Computed values

DFT-PBEsol predicts that SmCo2P2 (I4/mmm) (+0.8% uniaxial strain along [001]) has a strain averaged over the two transverse directions of -0.202 %.
DFT-HSE06 predicts that PbSn₂Mg₂Te₅ (I4mm, #107) (+2% uniaxial strain along [110]) has a strain averaged over the two transverse directions of -0.177 %.
DFT-r2SCAN gives Ni9GeSb2 (P4/mmm) (-3% uniaxial strain along [001]) a strain averaged over the two transverse directions of 1.143 %.
DFT-r2SCAN predicts that In₂SbAs (P4̄m2, #115) (-0.5% uniaxial strain along [110]) has a strain averaged over the two transverse directions of 0.193 %.
DFT-r2SCAN predicts that SnC (P6₃mc, #186) (+1.6% uniaxial strain along [11-20]) has a strain averaged over the two transverse directions of -0.329 %.
r2SCAN+rVV10 predicts that SrGe₂P₂ (R3̄m, #166) (+1.5% uniaxial strain along [0001]) has a strain averaged over the two transverse directions of -0.260 %.
DFT-r2SCAN gives CsSn2Br5 (I4/mcm) (-1.5% uniaxial strain along [110]) a strain averaged over the two transverse directions of 0.380 %.
DFT-PBEsol predicts that Co₃Ni₄ (I4/mmm, #139) (+1.6% uniaxial strain along [001]) has a strain averaged over the two transverse directions of -0.534 %.
DFT-HSE06 gives Sc2GaF9 (P-3m1) (-3.6% uniaxial strain along [0001]) a strain averaged over the two transverse directions of 1.438 %.
DFT-r2SCAN gives famatinite (Cu₃SbS₄) (+1% uniaxial strain along [001]) a strain averaged over the two transverse directions of -0.376 %.
DFT-r2SCAN predicts that V₂CrRuN₄ (P3m1, #156) (-3.6% uniaxial strain along [1-100]) has a strain averaged over the two transverse directions of 0.881 %.
DFT-r2SCAN predicts that TiVCSi (P-3m1) (-1.6% uniaxial strain along [0001]) has a strain averaged over the two transverse directions of 0.491 %.
DFT-r2SCAN gives Sc₂TiZnN (P4/mmm, #123) (-3% uniaxial strain along [001]) a strain averaged over the two transverse directions of 0.670 %.
DFT-r2SCAN gives MgInSnSb (P4mm, #99) (+1.5% uniaxial strain along [001]) a strain averaged over the two transverse directions of -0.597 %.
DFT-PBEsol predicts that Co₂Pt₂Ni₃ (R3̄m, #166) (-2.4% uniaxial strain along [1-100]) has a strain averaged over the two transverse directions of 0.734 %.
DFT-PBEsol gives hcp Ni (+3% uniaxial strain along [0001]) a strain averaged over the two transverse directions of -0.726 %.